crystal, symmetry, method, density [g/cm3], energy above the lowest-energy combination of other phases [meV per atom], cohesive energy (E_coh) [eV/atom], DOS(E_F) [per eV per atom]
Ba8Sb10O27, "R-3, rhombohedral", r2SCAN, 6.59, 211, 4.62, 0.06
Hf3MoZn2, "P-3m1, trigonal", r2SCAN, 11.73, 12, 4.82, 0.72
Sc3AlB4, "Pmmm, orthorhombic", r2SCAN, 3.50, 36, 5.82, 0.26
NaBa3O2, "P21/m, monoclinic", r2SCAN, 2.98, 42, 3.97, 0.59